Calculated properties

[ωB97M-V/SMD//B3LYP-D4 with 12 explicit outer waters] [Pt(HSO4)(H2O)3]⁺ dissolved in water, square planar, singlet, ligand bound by 1 sulfuryl O, protonated at sulfuryl O; ligand, in any protonation state: sulfate: total outer-water charge (IAO) = 0.56 e
[ωB97M-V/SMD//B3LYP-D4 with 12 explicit outer waters] aqueous [VO2(C2H5NO2)2(H2O)]⁺, trigonal bipyramidal, singlet, ligand bound by 2 carboxyl O, protonated at amine N ×2; ligand, in any protonation state: glycinate: total outer-water charge (IAO) = 0.20 e
[ωB97M-V/SMD//B3LYP-D4 with 12 explicit outer waters] aqueous [NbO(C3H2O4)(C3H3O4)(H2O)2], pentagonal bipyramidal, singlet, ligand bound by 4 carboxyl O, protonated at carboxyl O; ligand, in any protonation state: malonate: total outer-water charge (IAO) = 0.18 e
[ωB97M-V/SMD//B3LYP-D4 with 12 explicit outer waters] uncharged aqueous species [Zr(C9H6NO)(OH)3(H2O)], octahedral, singlet, ligand bound by 1 phenolic O and 1 ring N; ligand, in any protonation state: 8-hydroxyquinolinate: total outer-water charge (IAO) = -0.07 e
[ωB97M-V/SMD//B3LYP-D4 with 12 explicit outer waters] aqueous species Ag(C3H3N2)2⁻, linear, singlet, ligand bound by 2 ring N; ligand, in any protonation state: pyrazole: total outer-water charge (IAO) = -0.36 e
[ωB97M-V/SMD//B3LYP-D4 with 12 explicit outer waters] [Zr(C3H2O4)(OH)(H2O)4]⁺ dissolved in water, pentagonal bipyramidal, singlet, ligand bound by 2 carboxyl O; ligand, in any protonation state: malonate: total outer-water charge (IAO) = 0.40 e
[ωB97M-V/SMD//B3LYP-D4 with 12 explicit outer waters] aqueous species Sn(H3SiO4)(OH)4(H2O)⁻, octahedral, singlet, ligand bound by 1 O, protonated at O ×3; ligand, in any protonation state: silicate: total outer-water charge (IAO) = -0.24 e
[ωB97M-V/SMD//B3LYP-D4 with 12 explicit outer waters] aqueous species GaF3(OH)(H2O)2⁻, geometry: octahedral, multiplicity: 1: total outer-water charge (IAO) = -0.19 e